FeIr3 (#139) | LDA+SOC | computed energy gap: 0.00 eV